DFT results

compound, space group, case, functional, remark, conduction-band effective mass [m_0]
BaPbZr2O6, I4mm, -, GGA-PBEsol, doubtful, 0.59
trigonal C6GeSi5, P3m1, lattice fixed to that of SnSi5C6, GFN1-xTB (tight binding), -, 0.43
tetragonal ordered Ba0.5Sr0.5HfO3, P4/mmm, "biaxial ε_∥ = +0.8%, (110) plane", RPBE, -, 0.50
Sr3Si2P4, C2/c, -, GGA-PBEsol, -, 0.39
cubic Mn2O7Y2, Fd-3m, -2.25% uniaxial deformation along [001], r²SCAN, -, 0.91
monoclinic BaO2STi, Pm, -0.8% uniaxial deformation along [010], GGA-PBEsol, doubtful, 1.01
monoclinic ordered Sn0.5Ge0.5Se0.25Te0.75, Cm, -1% uniaxial deformation along [001], revPBE, doubtful, 0.26
tetragonal O6Sc2SiZn, I4/m, at p = 8 GPa, GLLB-SC, -, 1.38
tetragonal ordered PbHf0.5Ti0.5O3, P4mm, -, r²SCAN, doubtful, 1.03
rhombohedral BiSSbTe2, R3m, "+2% biaxial strain parallel to (0001), zero out-of-plane strain", PBE+D3(BJ), -, 0.20
Ta3VO10, Pmm2, -, PBE+U, -, 1.04
rhombohedral Be3CdS3Se, R3m, -, PBE+D3, -, 0.41